The Si_C defect in 3C-silicon carbide (space group F-43m) (3C polytype, charge state +1, S = 1/2, approximately Cs symmetry) was studied in DD-PBE0 on HSE06 geometries, where its net unpaired spin on all carbon atoms combined equals 0.52 electrons and its net unpaired spin on all silicon atoms combined equals 0.48 electrons. The Hg_C defect in carbon (space group Fd-3m) (charge 0, S = 1, approximately C2v symmetry) was studied in DD-PBE0 on HSE06 geometries, where its net unpaired spin on all carbon atoms combined equals 1.71 electrons and its net unpaired spin on all mercury atoms combined equals 0.29 electrons.